DFT results

[PBEsol] ZrMoNiSi3 [Amm2]: D(E) averaged from about 0.2 eV below to about 0.2 eV above E_F = 0.450 states/eV per atom, arithmetic mean of the Voigt and Reuss shear moduli = 78.05 GPa, modulus of elasticity (Hill average) = 201.7 GPa, Poisson's ratio ν_H in the Hill approximation = 0.292, longitudinal wave speed c_L in a polycrystal = 6.531 km s⁻¹, polycrystalline transverse sound velocity = 3.540 km s⁻¹
[vdW-DF3-opt1] Si5C2Ge2Sn [R3m]: D(E) averaged from about 0.2 eV below to about 0.2 eV above E_F = 0.269 states/eV per atom
[PBEsol] In3AlN2As2 [C2]: softest optical mode frequency at q = 0 (negative if unstable) = 68.64 1/cm
[r2SCAN+D3(BJ)] SrSiAs2 [I-42d]: hole effective mass (harmonic mean over directions) = 0.300 m_e
[PBEsol] ZrPt7 [Fm-3m]: resistivity ρ at 300 K = 15.1 μΩ·cm
[r²SCAN] TiWS2Te2 [P-6m2], -2% uniaxial strain parallel to [11-20] (remark: doubtful: the cells may be in different spin or electronic states, so their differences needn't come from the stated change): magnetization M = 0.02 μB/atom
[LDA] K2GeF2Cl4 [I4/mmm]: softest optical mode frequency at q = 0 (negative if unstable) = -65.00 1/cm
[r²SCAN] Mg2SiO4 [P-3m1], -1.2% uniaxial strain along [1-100]: E(ε) − E(0) = 0.708 meV per atom, uniaxial stress (+ tensile, − compressive) = -1.842 GPa
[HSE06] cesium niobate [R3m] (remark: doubtful): hole effective mass (harmonic mean over directions) = 2.771 m_e
[SevenNet-l3i5 (machine-learned potential)] MnPdCuGe2 [I-4m2]: mean atomic volume = 16.2 Å³ per atom
[r2SCAN+rVV10] TiSi3C4 [R3m], at 4 GPa: calculated lowest direct bandgap = 1.778 eV
[LDA] AuPd [P3m1]: D(E) averaged from about 0.2 eV below to about 0.2 eV above E_F = 1.017 states/eV per atom, average Fermi velocity = 3.329 10⁵ m/s